[hybrid DFT (HSE06)] γ-Mg2GeO4, Cu substituting for Ge (CuGe), 12.5% Cu: a-axis length = 8.257 angstrom, average distance from the impurity site to the 4 nearest atoms = 1.833 angstrom, change in average atomic volume = 0.357 %